Computed values

Q: What does r2SCAN give for a Ga atom (bonded to 5 O; to 4 O without the defect; 3.68 Å from the defect) at interstitial H (charge -1; as H on metal; nearest metals Ga at 1.6 Å, Ga at 2.0 Å, Ga at 2.5 Å, Ga at 3.1 Å and Zn at 3.4 Å) in a-GaZnO (Ga:Zn = 2:1) (remark: such values missed their lab check; a learned potential made the glass; usually not the lowest form at this charge)?
A: The ⁷¹Ga quadrupolar coupling constant C_Q is 14.3 MHz and the electric field gradient asymmetry parameter is 0.54.

Task: estimate the LAK on r²SCAN geometries result for a Ga atom (bonded to 4 O; to 5 O without the defect; 3.99 Å from the defect) at an O vacancy (charge +2; the missing O was bonded to 3 Ga; nearest metals Ga at 2.0 Å, Ga at 2.2 Å, Ga at 2.2 Å, Ga at 3.1 Å and Ga at 3.6 Å) in a-GaZnO (Ga:Zn = 5:1) (remark: such values missed their lab check; a learned potential made the glass).
Answer: ⁷¹Ga quadrupolar coupling constant C_Q -26.7 MHz

Task: estimate the HSE06 on r²SCAN geometries result for a Ga atom (neighbours O at 1.81, 1.83, 1.83 and 1.88 Å; nearest metal Ga at 2.99 Å; 2.67 Å from the defect) at interstitial H (charge +1; as a hydroxyl; nearest metals Ga at 2.4 Å, Ga at 2.5 Å, Ga at 2.7 Å, Ga at 2.7 Å and In at 3.5 Å) in amorphous In-Ga oxide (In:Ga = 1:5) (remark: such values missed their lab check; a learned potential made the glass; includes a lasting rearrangement of the glass).
Answer: ⁷¹Ga quadrupolar coupling constant C_Q 11.0 MHz and electric field gradient asymmetry parameter 0.87

Q: What does r2SCAN give for a Ga atom (bonded to 5 O; 3.81 Å from the defect) at an O vacancy with one H 2.2 Å away (charge -1; as H on metal; the missing O was bonded to 4 In; the metals nearest to the vacant site are In at 1.8 Å, In at 2.0 Å, In at 2.4 Å, In at 2.6 Å and In at 3.7 Å) in amorphous In-Ga-Zn oxide (In:Ga:Zn = 3:1:1) (remark: such values missed their lab check; a learned potential made the glass; it may ionize in a larger cell; metals trap two of the electrons, and in HSE06 such forms are almost never as stable as charge +1)?
A: The ⁷¹Ga quadrupolar coupling constant C_Q is -16.2 MHz and the electric field gradient asymmetry parameter is 0.71.